## DyCoSi2 in Cmcm
r2SCAN results
remark: +1.95 eV on another face
E_ads(H) − E_ads(S) (r2SCAN): 1.63 eV

## Pd4Ag3 in C2/m, slab: large
r2SCAN results
remark: +1.11 eV and +0.70 eV on other faces
E_ads(H) − E_ads(S) (r2SCAN): 0.95 eV

## Ca2Rh3Al5 in Ibam
r2SCAN results
E_ads(H) − E_ads(S) (r2SCAN): 2.16 eV

## Sr3Rh8B6 in Fmmm
r2SCAN results
remark: +1.74 eV on another face
E_ads(H) − E_ads(S) (r2SCAN): 2.08 eV